With DFT-PBE, we obtain for a (100)-oriented film of Al2Cu (about 13 Å thick, with Ru for the outermost Cu) a magnetic moment per atom of 0.07 μB/atom.
With revPBE+D3(BJ), we obtain for a 2D form of rhombohedral InTe [R3m, #160] (2 layers) (remark: doubtful) a conduction band minimum below the vacuum level of 3.89 eV.
With DFT-PBEsol, we obtain for orthorhombic WMo [Cmme, #67] a lattice constant a of 3.139 Å, a unit cell dimension b of 4.444 Å, a unit-cell parameter c of 8.895 Å, a ρ_calc of 14.98 g/cm^3, an average distance from each atom to its closest neighbor of 2.715 Å and a minimum nearest-neighbour distance of 2.710 Å.
Calculations on orthorhombic Ca12Bi2PSb3O3 [Fmm2, #42] with DFT-r2SCAN (remark: doubtful: it includes the strain energy of another functional's geometry) yield a Ca4BiSbO–Ca4PSbO mixing energy (I4mm endmembers as reference) of 5.917 meV/atom.
Calculations on the (11-20) surface of Ga2Al3P4As [R3m] (3.9 Å film) with DFT-PBEsol yield a computed band-gap energy of 1.93 eV.
With DFT-PBEsol, we obtain for a Sb_Se^× center in rhombohedral Sb3AsSe3 [R3m, #160] (28-atom cell, from the pure elements) an E_f of 0.97 eV.
With DFT-r2SCAN, we obtain for monoclinic Ba2SbVO6 [Pm, #6] (remark: doubtful: it includes the strain energy of another functional's geometry) an enthalpy of formation of -2.46 eV/atom.
With PBE+D3, we obtain for the (110) surface plane of orthorhombic CsSrCl3 [Cmcm, #63] (8.3 Å film) a conduction band minimum below the vacuum level of 1.54 eV.
With rVV10, we obtain for monoclinic PdTaNbSe6 [Cm, #8] a mean density of states in a window of roughly ±0.2 eV centred on EF of 0.194 states/eV per atom.
With DFT-PBEsol, we obtain for a V_N^× center in hexagonal WN [P63/mmc, #194] (32-atom cell) a mean density of states in a window of roughly ±0.4 eV centred on EF of 0.346 states/eV per atom.
With PBE+D3(BJ), we obtain for a 2D form of Bi2Te3 an ionization potential (IP) of 5.36 eV.
With vdW-DF-cx, we obtain for the (001) surface plane of cubic GaSb [Pa-3, #205] (11.3 Å film) (remark: doubtful) a mean density of states in a window of roughly ±0.2 eV centred on EF of 0.080 states/eV per atom.
With DFT-PBE, we obtain for the (010) surface plane of orthorhombic K2NaAlAs2 [Ibam, #72] (22.7 Å film) a surface formation energy of 0.16 J/m2.
Calculations on the (010) surface plane of monoclinic InGaAlSb3 [Cm, #8] (19.9 Å film) with PBE+D3 yield an ionization potential (IP) of 4.42 eV.
With DFT-PBE, we obtain for tetragonal V2Al5 [P4/mbm, #127] a mean density of states in a window of roughly ±0.4 eV centred on EF of 0.596 states/eV per atom.
With HSE06@PBE, we obtain for a V_S^× center (next to 3 In) in hexagonal InGaS2 [P-6m2, #187] (32-atom cell) a computed widest gap in the density of states around EF of 1.101 eV and a computed ε(lowest unoccupied) − ε(highest occupied) of 1.101 eV.
Calculations on a V_Ta^× center in rhombohedral ZrTaC2 [R-3m, #166] (28-atom cell, from the pure elements) with DFT-r2SCAN yield an E_f of 6.42 eV.
With revPBE+D3(BJ), we obtain for a sheet of InSe [R3m] (3 layers) an ionization potential (IP) of 5.40 eV.
Calculations on WMoO4 [Cm] with PET-OMat-S+D3(BJ) (machine-learned potential) yield a volume of 11.6 Å^3/atom.
With DFT-PBE, we obtain for the (11-20) surface plane of hexagonal La2ScFeO6 [P-6m2, #187] (3.8 Å film) (remark: not the ground state) a magnetic moment per atom of 0.30 μB/atom.
Calculations on the (010) surface plane of orthorhombic Li3AuS2 [Ibam, #72] (5.6 Å film) with DFT-PBEsol yield a computed band-gap energy of 2.36 eV.
With DFT-HSE06, we obtain for the (001) surface plane of alpha-Sr2VO4 [I4/mmm, #139] (12.6 Å film) (remark: doubtful: this k-mesh is coarse for a metal) a work function of 2.23 eV.
With DFT-PBE, we obtain for the (110) surface plane of cubic Cs2MoTlF6 [Fm-3m, #225] (10.1 Å film) an ionization potential (IP) of 3.05 eV.
With DFT-r2SCAN, we obtain for the (10-10) surface plane of hexagonal Laves phase CaMg2 (16.2 Å film) a mean density of states in a window of roughly ±0.2 eV centred on EF of 0.689 states/eV per atom.